Calculations on rhombohedral Rb2Ca3Si4Te4O24 (R-3) with r²SCAN+rVV10 yield a cell volume per atom of 12.4 Å3/atom. When CsTmCdTe3 (Cmcm) is measured, the band gap is 2.01 eV (orthorhombic). Calculations on orthorhombic CsTmCdTe3 (Cmcm) with r²SCAN+rVV10 (remark: 4f levels left out) yield a calculated minimum direct energy gap of 1.89 eV. With r²SCAN+rVV10, we obtain for orthorhombic CuSn2As3 (Cmc21) a shear modulus of elasticity of 21 GPa and an elastic modulus (E) of 57 GPa. With DFT (r2SCAN), we obtain for cubic Sc2PdAu (Fm-3m) a B_0 of 119 GPa.